DFT results

We ran DFT (LDA) on RbAuSeS2(010) (C2/c) (12.4 Å film) and found that its theoretical band-gap energy is 1.75 eV. We ran DFT-PBEsol on ZnWO4(010) (P2_1/c) (7.0 Å film) (remark: doubtful: the cells may differ in a second way, such as a distortion that only some of them made, so their differences needn't come from the stated change) and found that its theoretical band-gap energy is 2.04 eV. We ran DFT-HSE06 on Sr2OsH6 (Fm-3m) and found that its theoretical band-gap energy is 3.68 eV. When K5PtAgO2 (P4/mmm) is calculated with DFT-HSE06, the theoretical band-gap energy is 0.70 eV. When ZrW2Te6 (P-31m) is calculated with DFT-HSE06, the theoretical band-gap energy is 0.00 eV. We ran HISS on CaY2As2(101) (P4/mbm) (10.5 Å film) and found that its theoretical band-gap energy is 0.22 eV. When the (100) surface of Mg2IrSi2 (P4/mbm) (15.5 Å film) is calculated with DFT-HSE06, the theoretical band-gap energy is 0.00 eV. When a (001) slab of ZrTa8Nb2 (about 7 Å thick (on the ordered crystal's own axes)) is calculated with DFT-HSE06, the theoretical band-gap energy is 0.00 eV. We ran DFT-HSE06 on rhombohedral KNbO3 (R3m) and found that its theoretical band-gap energy is 3.89 eV. When Mo2Pd3(001) (I4/mmm) (9.9 Å film) is calculated with DFT-r2SCAN, the theoretical band-gap energy is 0.00 eV. When Sc4Se4TeS (C2/m) is calculated with DFT-HSE06, the theoretical band-gap energy is 1.94 eV. We ran PBEsol+DMFT on ScTi2N2 (Immm) and found that its theoretical band-gap energy is 0.00 eV. When AuBi (Fm-3m) is calculated with HISS+SOC, the theoretical band-gap energy is 0.00 eV. When the (110) surface of Fe3Pt2Ni5 (P4/mmm) (7.3 Å film) is calculated with DFT-HSE06, the theoretical band-gap energy is 0.00 eV. We ran DFT-HSE06 on GdScGe(100) (I4/mmm) (8.4 Å film) and found that its theoretical band-gap energy is 0.00 eV. We ran rVV10 on a 2D slab of PdSnSe4 (P2/m) (2 layers) and found that its theoretical band-gap energy is 0.24 eV. We ran DFT (LDA) on Cs2K2NiO4 (Cm) and found that its theoretical band-gap energy is 0.00 eV. We ran DFT-r2SCAN on the (010) surface of YPtAg (Cmcm) (9.5 Å film) and found that its theoretical band-gap energy is 0.00 eV. When Ta5W2(0001) (R-3m) (19.5 Å film) is calculated with r2SCAN+rVV10, the theoretical band-gap energy is 0.00 eV. When Mg2Rh2Si(100) (P4/mbm) (9.1 Å film) is calculated with DFT-HSE06, the theoretical band-gap energy is 0.00 eV. We ran DFT-HSE06 on ScAgZn2 (Fm-3m) and found that its theoretical band-gap energy is 0.00 eV. We ran DFT-HSE06 on a (001) film of YZn3 (about 10 Å thick, with Cd for the outermost Zn) and found that its theoretical band-gap energy is 0.00 eV. When Sn5As4P(100) (I4/mmm) (8.0 Å film) is calculated with DFT (LDA), the theoretical band-gap energy is 0.00 eV. We ran DFT-r2SCAN on a (110) film of CdO (about 11 Å thick, with Mg for the outermost Cd) and found that its theoretical band-gap energy is 1.08 eV. When CsVSe2 (C2/c) is calculated with DFT-HSE06, the theoretical band-gap energy is 0.91 eV. We ran DFT-PBEsol on the (11-20) surface of GePbC (P-3m1) (5.8 Å film) and found that its theoretical band-gap energy is 0.00 eV. We ran DFT-HSE06 on the (010) surface of BaCoTaO5 (C2/c) (9.5 Å film) and found that its theoretical band-gap energy is 2.56 eV. We ran DFT-HSE06 on a (110) slab of PtAg3Zn4 (about 8 Å thick) and found that its theoretical band-gap energy is 0.00 eV. We ran DFT-PBEsol on a (001) film of Mg3PdIn (about 9 Å thick (on the ordered crystal's own axes), with Sn for the outermost In) and found that its theoretical band-gap energy is 0.00 eV. We ran PBEsol+DMFT on a 2D slab of 2H-VSe2 (P6_3/mmc) (2 layers) and found that its theoretical band-gap energy is 0.00 eV. We ran DFT-r2SCAN on the (100) surface of BaMg2AgZn (I4mm) (9.1 Å film) and found that its theoretical band-gap energy is 0.00 eV. When Mg2Cu3P(10-10) (P6_3/mmc) (8.6 Å film) is calculated with DFT-HSE06, the theoretical band-gap energy is 0.00 eV.